First-principles data

Task: estimate the DFT (PBE) result for tetragonal KLaRu₂S₆ in P4/mmm, no. 123.
Answer: formation enthalpy -0.70 eV/atom

Task: estimate the Stillinger-Weber (force field) result for rhombohedral CdZnSeTe in R3m, no. 160 (uniaxially strained by +1% along [1-100]).
Answer: V/N 28.2 Å³/atom

Task: estimate the PBE+D3(BJ) result for orthorhombic ordered W₀.₂₅Mo₀.₇₅S₂ in Imm2, no. 44 (uniaxially strained by +1.5% along [100]).
Answer: calculated VBM–CBM gap 0.78 eV

Q: What does MACE-MPA-0 (machine-learned potential) give for cubic Ba₂ZrPbO₆ in Fm-3m, no. 225?
A: The lowest zone-center optical phonon frequency (negative if imaginary) is -110.4 cm^-1.